First-principles data

compound, system, functional, remark, vertical trap level above EV of monolayer MoS2 for charge -1 to -2 [eV], "E(q = -2, geometry of q = -1) − E(q = -2, relaxed geometry) [eV]", vertical trap level above EV of monolayer MoS2 for charge -2 to -1 [eV], "E(q = -1, geometry of q = -2) − E(q = -1, relaxed geometry) [eV]", configuration coordinate displacement ΔQ for the -1/-2 transition [amu^½ Å]
an S vacancy near the interface of amorphous HfO2 on monolayer MoS2, "1.5 Å into the monolayer MoS2 from interface 1, at a site bonded to 3 Mo", HSE06+D3(BJ), one site in one model; a nearby site is lower; a lower state of another sort isn't counted; a broken-symmetry spin state; this method missed its lab check, 2.22, 0.23, 1.83, 0.16, 1.6